Compound & Case & Method & Remark & C_Q(⁷¹Ga) [MHz] \\
\hline
low-density non-crystalline InGaZnO$_4$ (mass density 5.53 g/cm³) & Ga atom (bonded to 4 O; 3.54 Å from the defect) at interstitial H (charge -1; as a hydroxyl; nearest metals Zn at 2.4 Å, Zn at 2.4 Å, Ga at 2.5 Å, In at 2.9 Å and Ga at 2.9 Å) & LAK on r2SCAN geometries & such values missed their lab check; a learned potential made the glass; metals trap two of the electrons, and in HSE06 such forms are almost never as stable as charge +1; includes a lasting rearrangement of the glass & 13.8 \\